Calculated properties

Q: What does GGA-PBEsol give for D023 hafnium trialuminide (elements: metals)?
A: The energy of the cheapest swap of two unlike atoms is 2.07 eV.

Q: What does r²SCAN give for tetragonal CuGa2AsTe2 [I-4m2, #119]?
A: The energy of the cheapest swap of two unlike atoms is 0.65 eV.

Q: What does r²SCAN give for orthorhombic Nb5InC2 [Immm, #71]?
A: The energy of the cheapest swap of two unlike atoms is 2.59 eV.

Q: What does r²SCAN give for Ba3CdNb2O9 [P-3m1]?
A: The energy of the cheapest swap of two unlike atoms is 1.54 eV.

Task: estimate the r²SCAN result for tetragonal MnFeCo2 [P4/mmm, #123].
Answer: energy of the cheapest swap of two unlike atoms 0.05 eV

Q: What does r2SCAN+rVV10 give for orthorhombic PbIn2S4 [Pnma, #62]?
A: The energy of the cheapest swap of two unlike atoms is 1.83 eV.

Task: estimate the HSE result for chalcopyrite magnesium silicon diphosphide.
Answer: energy of the cheapest swap of two unlike atoms 2.16 eV

Task: estimate the r²SCAN result for AgCdInS3 [P21] (elements: metals).
Answer: energy of the cheapest swap of two unlike atoms 0.25 eV

Q: What does r²SCAN give for PrNi2Si2 [I4/mmm]?
A: The energy of the cheapest swap of two unlike atoms is 1.87 eV.

Task: estimate the r²SCAN result for orthorhombic Mn6FeCo5 [Immm, #71].
Answer: energy of the cheapest swap of two unlike atoms 0.10 eV

Q: What does r²SCAN give for hexagonal Hf4CuN2 [P63/mmc, #194] (elements: metals)?
A: The energy of the cheapest swap of two unlike atoms is 2.89 eV.

Q: What does r²SCAN give for tetragonal Nb2CuSi2 [P4/mbm, #127] (elements: metals)?
A: The energy of the cheapest swap of two unlike atoms is 0.07 eV.

Task: estimate the r2SCAN+U result for monoclinic KYMnWO6 [P21, #4].
Answer: energy of the cheapest swap of two unlike atoms 1.14 eV

Task: estimate the r²SCAN result for orthorhombic AlZr6N4 [Cmcm, #63].
Answer: energy of the cheapest swap of two unlike atoms 3.67 eV

Q: What does r²SCAN give for hexagonal Nb2FeCo3 [P63/mmc, #194]?
A: The energy of the cheapest swap of two unlike atoms is 0.23 eV.

Q: What does r²SCAN give for Ti3Co4Ga [R-3m]?
A: The energy of the cheapest swap of two unlike atoms is 0.37 eV.

Task: estimate the r²SCAN result for hexagonal Nb2ReMn3 [P63/mmc, #194].
Answer: energy of the cheapest swap of two unlike atoms 0.26 eV

Q: What does r²SCAN give for ErRh6Ge4 [P-6m2] (elements: metals)?
A: The energy of the cheapest swap of two unlike atoms is 3.21 eV.

Task: estimate the r²SCAN result for Mn4Co4GeSi3 [Pm].
Answer: energy of the cheapest swap of two unlike atoms 0.00 eV

Task: estimate the r²SCAN result for orthorhombic HfTa3Ga2 [Fmm2, #42].
Answer: energy of the cheapest swap of two unlike atoms -0.07 eV

Task: estimate the r²SCAN result for orthorhombic Y3Zn11 [Immm, #71].
Answer: energy of the cheapest swap of two unlike atoms 2.16 eV

Q: What does r²SCAN give for ZrTaNi6 [P-6m2]?
A: The energy of the cheapest swap of two unlike atoms is -0.06 eV.

Q: What does r²SCAN give for tetragonal Fe6AlGe [P4/mmm, #123] (elements: metals)?
A: The energy of the cheapest swap of two unlike atoms is -0.06 eV.

Task: estimate the r²SCAN result for LiSmO2 [P21/c].
Answer: energy of the cheapest swap of two unlike atoms 2.21 eV